Simulation summary

monoclinic HfO2 (P21/c), Mg on Hf's site next to interstitial Cu, charge +2, spin 1/2, about C1 symmetry, nucleus: O with 2 Hf at 2.12 to 2.17 Å and 1 Mg at 2.15 Å, with the most spin / HSE06 / local p-channel spin population (PAW-sphere projection): 0.646 electrons
ordered Hf0.5Zr0.5O2 (#7), Y on the Hf site, polar orthorhombic phase, Hf and Zr in alternate (001) planes, charge +1, spin 1, about C1 symmetry, nucleus: O with 1 Hf at 2.01 Å, 1 Zr at 2.13 Å and 1 Y at 2.40 Å, 2.36 Å from the atom with the most spin / HSE06 (remark: a lower, rearranged state exists; the defect's images may have set the spin's place) / local p-channel spin population (PAW-sphere projection): 0.268 electrons
beta-gallia (#12), Ag on the Ga site, charge 0, spin 1, on the Ga site with 6 O at a mean 2.00 Å, about Cs symmetry, nucleus: O with 3 Ga at 1.87 to 2.08 Å and 1 Ag at 2.12 Å, 2.12 Å from the atom with the most spin / HSE06 / local p-channel spin population (PAW-sphere projection): 0.163 electrons